compound, symmetry, method, result
Cs₃AcSc₂Te₆, "C2/m, no. 12", r²SCAN+rVV10, shortest Sc–Te bond length 2.99 Å; shortest Ac–Te bond length 3.28 Å; shortest Cs–Te bond length 3.65 Å
Ca₃PbCl₈, "R-3m, no. 166", r²SCAN+rVV10, shortest Ca–Cl bond length 2.74 Å; shortest Pb–Cl bond length 2.88 Å